Simulation summary

Task: estimate the HSE06 result for a neutral Y vacancy in Y4PdGa12 (Im-3m) (34-atom cell, from the pure elements) (remark: doubtful: it includes the strain energy of another functional's geometry).
Answer: formation energy 3.52 eV

Q: What does MS-PBEl give for neutral V(S) (site 2 of 3) in monoclinic NbW₃S₃Se₅ (Pm) (24-atom cell, from the pure elements) (remark: doubtful: it includes the strain energy of another functional's geometry)?
A: The formation energy is 3.26 eV.

Task: estimate the r2SCAN+SOC result for neutral v(Nb) (site 2 of 2) in rhombohedral TaNb₄VN₆ (tantalum niobium vanadium nitride) (R3) (48-atom cell, from the pure elements).
Answer: formation energy 2.50 eV

Task: estimate the LDA result for a neutral Y-on-Sc antisite (site 4 of 5) in YSc5AlN7 (Cm) (28-atom cell, from the pure elements) (remark: doubtful: it includes the strain energy of another functional's geometry).
Answer: formation energy 0.62 eV